First-principles data

r2SCAN with semicore states run on InGaZnO₄ in a low-density amorphous state at 5.24 g/cm³, Zn atom (bonded to 4 O at 1.89 to 1.98 Å), non-defective cell, melt-quench realization 5 (remark: such values missed their lab check; a learned potential made the glass) finished: zinc-67 quadrupolar coupling C_Q = 21.9 MHz